Calculated properties

- HfTiO4 (P-4m2): HSE computed smallest direct gap 3.915 eV
- SnGeSi4N8 (Pm), under uniaxial strain of -1.5% in the [001] direction: SevenNet-0 (machine-learned potential) volume 11.8 Å³ per atom
- In3GaN4 (Pm), under uniaxial strain of +2% in the [010] direction: r²SCAN lattice constant a 5.566 Å, lattice constant b 3.516 Å, lattice constant c 5.959 Å, density 6.696 g/cm³, mean distance to the nearest neighbour 2.057 Å, shortest distance from Ga to its first shell of neighbours 1.946 Å
- Y3ScO6 (R-3): r²SCAN density 4.787 g/cm³, mean distance to the nearest neighbour 2.154 Å, lattice constant a 9.451 Å, lattice constant c 10.97 Å, shortest distance from Sc to another atom 2.108 Å